PBEsol run on gamma-MoC [P-6m2] finished: Debye temperature ΘD from the average sound velocity = 818.0 K [experimental value: MoC (phase not stated): Debye temperature 620 K]
HISS run on CdMgGe [F-43m, #216], +0.75% uniaxial strain along [111] finished: calculated E_gap = 0.17 eV
HSEsol run on Pt2LaSrP2 [P-3m1, #164], -2% biaxial strain in the (0001) plane finished: calculated E_gap = 0.00 eV
N12 run on Sn4SSeTe2 [Cmmm], at 2 GPa finished: V/N = 27.5 A^3/atom
TM run on PbMg2Cl6 [P-31m, #162] (remark: doubtful) finished: hole effective mass mh* harmonically averaged over directions = 1.356 mₑ
HSE12s run on Al3Pu [Pm-3m, #221] (remark: not the ground state; doubtful) finished: density of states within about 0.2 eV of the Fermi energy = 0.929 states/eV per atom, spin polarisation near the Fermi level = 59.99 %, largest local magnetic moment (spin contribution) = 4.743 μB
MACE-MPA-0 (machine-learned potential) run on In2Ga3As5 [Imm2], +2% biaxial strain in the (001) plane finished: V/N = 26.4 A^3/atom
PBEsol run on CaBa2B6O12 [R-3, #148] finished: absorption edge at α = 10 μm⁻¹ = 6.533 eV, reflectance at 589 nm = 7.872 %, refractive index at 589 nm = 1.780, imaginary part of the refractive index at 589 nm = 0.000, refractive index at 193 nm = 2.317, imaginary part of the refractive index at 193 nm = 0.111
DD-PBE0 run on Rb3CsP2F10 [Pmm2, #25] finished: calculated E_gap = 8.57 eV
WC run on Zn4SSe2Te [Pmm2, #25] (remark: without LO-TO splitting) finished: highest Γ-point phonon frequency = 307 cm-1
GFN1-xTB (tight binding) run on Ti2Se3 [R-3m, #166], +2% uniaxial strain along [11-20] finished: density of states within about 0.2 eV of the Fermi energy = 4.744 states/eV per atom, strain energy = 2.206 meV atom⁻¹, uniaxial stress (tension positive) = 1.689 GPa
N12 run on Hf3VCo4 [P4/mmm] finished: calculated E_gap = 0.00 eV
PBEsol run on Co4Cu5 [I4/mmm], on the lattice of Pd4Cu5 finished: density of states within about 0.2 eV of the Fermi energy = 1.010 states/eV per atom, spin polarisation near the Fermi level = -68.03 %, largest local magnetic moment (spin contribution) = 1.768 μB
HISS run on CaPb2S3 [P-3m1] (remark: without LO-TO splitting) finished: highest Γ-point phonon frequency = 277 cm-1
r2SCAN run on Ba4NiP [P2/m] finished: density of states within about 0.2 eV of the Fermi energy = 0.642 states/eV per atom
HSE06 run on Zn2Hg2PbSe5 [R3m, #160] finished: calculated smallest direct gap = 0.676 eV
PBEsol run on Pb6SiSe8 [F-43m, #216] finished: calculated E_gap = 1.63 eV
PET-OMAD-S (machine-learned potential) run on Ti3Sr2BaO9 [P4/mmm, #123], -0.5% biaxial strain in the (100) plane finished: V/N = 12.0 A^3/atom
HSE06 run on CrCa2O4 [I4/mmm, #139], spins ferromagnetic finished: magnetic moment = 0.29 Bohr magnetons per atom
HSE06 run on RaLi2GeSe4 [I-42m, #121], -0.8% uniaxial strain along [100] finished: lattice constant c = 8.676 Å, ρ_calc = 4.888 g/cm³, mean distance to the closest neighbouring atom = 2.554 Å, minimum distance from Ra to its nearest neighbors = 3.357 Å, maximum distance from Ra to its first-shell neighbors = 3.510 Å, average transverse strain = 0.272 %
GAM run on CrW4Nb2Ta [R-3m, #166] finished: formation energy = 0.06 eV/atom
PET-OMAD-S (machine-learned potential) run on ZnPb3Se2Te2 [Pmm2, #25] (remark: without LO-TO splitting) finished: highest Γ-point phonon frequency = 187 cm-1
r²SCAN+rVV10 run on Pt2Sn2TiSe10 [P3m1, #156], +2.4% uniaxial strain along [1-100], other dimensions held finished: strain energy = 5.238 meV atom⁻¹, uniaxial stress (tension positive) = 3.029 GPa
r2SCAN run on zinc-blende ZnSe, +3.6% shear strain between [110] and [001] finished: strain energy = 3.820 meV atom⁻¹, shear stress τ = 1.513 GPa
PBEsol run on FeCo3Pd [P21/m] (remark: without LO-TO splitting) finished: highest Γ-point phonon frequency = 269 cm-1
r2SCAN run on Cr3Sr2O5 [Cmmm, #65] finished: magnetic moment = 1.19 Bohr magnetons per atom
r2SCAN run on Ta6W [R-3] finished: unit cell dimension a = 12.27 Å, lattice constant c = 2.857 Å, ρ_calc = 16.98 g/cm³, mean distance to the closest neighbouring atom = 2.809 Å
r²SCAN+D3(BJ) run on TeAsI [P3m1] finished: bulk modulus B = 25 GPa
PBEsol run on In5C3N [P6_3mc, #186] finished: formation energy = 0.77 eV/atom
r2SCAN run on FeScGe [I4/mmm, #139], spins ferromagnetic (remark: doubtful: it relaxed to a cell whose proportions differ from the given one's by over 8%) finished: magnetic moment = 0.77 Bohr magnetons per atom
EAM (force field) run on Co2Fe7 [P-3m1, #164], +0.5% biaxial strain in the (0001) plane finished: V/N = 11.7 A^3/atom
r²SCAN+rVV10+SOC run on Zn4Ni2ScY5 [C2/m, #12], +1% biaxial strain in the (001) plane finished: calculated E_gap = 0.00 eV